Calculations on the antiphase boundary on (110) in ZnS in F-43m (after sliding sideways from the ideal structure, with 2×10²⁰ free electrons per cm³) with r2SCAN (remark: not checked against measurements) yield a fault energy per unit area of 2472 mJ/m².

Calculations on the (0001) 1SSF(3,1) in SiC (silicon carbide) in P6$_3$mc (4H structure, Zhdanov numbers read going to the Si-terminated face, +3% strain perpendicular to the plane (tension positive), mechanical work at that constant stress taken into account) with HSE06 on r²SCAN geometries (remark: not checked against measurements) yield a fault energy per unit area of 12.5 mJ/m².

With r2SCAN, we obtain for the embedded four-layer slab with hexagonal stacking on (111) in InP (indium phosphide) in F-43m (two-interface total) (remark: not checked against measurements) a fault energy per unit area of 41.4 mJ/m² and an unrelaxed fault energy of 42.1 mJ/m².

With LDA on r²SCAN geometries, we obtain for the intrinsic stacking fault on (111) in Pd in Fm-3m (under 3% tensile strain along the plane's normal, counting the work against that constant stress) (remark: not checked against measurements) a fault energy per unit area of 149 mJ/m².

Calculations on the T2-type planar fault (I3) lying on (0001) in GaAs (gallium arsenide) in P6$_3$mc with r2SCAN (remark: not checked against measurements) yield a fault energy per unit area of -57.2 mJ/m² and an unrelaxed fault energy of -55.2 mJ/m².

With HSE06 on r²SCAN geometries, we obtain for the I$_2$ stacking fault on (0001) in ZnO (zinc oxide) in P6$_3$mc (at an electron carrier density n$_e$ of 10×10^20 cm^-3) (remark: not checked against measurements; the cell has little or no gap) a fault energy per unit area of 71.0 mJ/m².

With LDA on r²SCAN geometries, we obtain for the coherent (111) twin boundary in Ir (iridium) in Fm-3m (2% biaxial compressive strain in the plane) (remark: not checked against measurements) a fault energy per unit area of 195 mJ/m².

Calculations on the coherent (111) twin boundary in AlAs (aluminum arsenide) in F-43m (ortho-twin, ε$_⊥$ = −3%, work term at constant σ$_⊥$ included) with r2SCAN (remark: not checked against measurements) yield a fault energy per unit area of 18.2 mJ/m².